Simulation summary

Formula & Symmetry & Method & Result \\
\hline
C14 VBe2 & P63/mmc & r2SCAN meta-GGA & CIELAB lightness L* 81; a* -2; b* (CIELAB color) 2; C* 3 \\
cubic Hf3InB & Pm-3m & r2SCAN meta-GGA & density of electronic states at εF 0.46 per eV per atom \\
orthorhombic UNbO5 & P2221 & r²SCAN+U & modulus of the U atomic spin moment with SO coupling 0.81 μ_B \\
tetragonal La5AgSe8 & I-4 & r²SCAN + spin-orbit coupling & spin-orbit-induced spin splitting in the valence band 5 meV; spin-splitting parameter α of the valence band 0.06 eV Å; SOC-induced conduction-band spin splitting 0.00 meV \\